Simulation summary

amorphous Ga-Zn mixed oxide with a molar Ga-to-Zn ratio of 1:2, 11 O atoms (those within 4 Å of the defect) at an O vacancy holding one H (charge +1; as H on metal; the missing O was bonded to 4 Zn; nearest metals Zn at 1.7 Å, Zn at 1.9 Å, Zn at 2.1 Å, Zn at 2.4 Å and Zn at 3.4 Å) | r2SCAN (remark: not checked against measurements; a learned potential made the glass; without the cell's charged background, about 0.2 eV higher per unit of positive charge) | mean O 1s ΔBE (initial state, same atoms, defective minus defect-free): 0.11 eV
pristine cobalt (0001) substrate, Cl atom (bonded to 3 Co of the surface) of the adsorbed product of the step SiCl4 → SiCl3* + Cl*, adsorbed at a surface density of 1.19 × 10¹⁴ per cm² | r2SCAN+rVV10 (remark: the product may have lower forms) | shortest Cl–Co_surf bond distance: 2.33 Å | Cl-Co bond length to surface (max): 2.35 Å | height along the surface normal, measured from the adsorbate-free slab's topmost heavy atom: 1.9 Å
bond cleavage in adsorbed AlH2(N(CH3)2) yielding the adsorbates AlH2 and N(CH3)2 on aluminum-terminated Ni2Al3(10-11) | optB88-vdW//rev-vdW-DF2 (remark: the same calculation in rev-vdW-DF2 missed its lab check; only an estimate, as no saddle converged) | transition-state energy relative to the adsorbed reactant: 0.76 eV | E_TS − E(gas-phase reactant): -1.94 eV
hydroxylated α-Al2O3(0001) surface with 15.3 nm⁻² of bridging OH, reaction O-H* + TiCp(NMe2)3 → O-Ti(C5H5)(NMe2)2* + HNMe2 (first ligand exchange), computational cell spanning 1.37 nm^2 | r2SCAN+rVV10 (remark: other bonds change too) | position of the slab's highest filled level on the vacuum scale following the reaction and release of any volatile product: -4.99 eV | post-reaction slab LUMO (vs. vacuum, any volatile product removed): -2.53 eV | shift in the cell's dipole toward the vacuum after the step and purge of any gaseous product, referenced to the pre-step surface: -0.25 e Å